Calculated properties

Task: estimate the PBE+D3(BJ) result for substitutional Sn on the Ga site in ordered Ga₀.₅Al₀.₅N in Pmc2₁ (1 in 8) (remark: doubtful: it includes the strain energy of another functional's geometry).
Answer: substitution energy E_sub 3.61 eV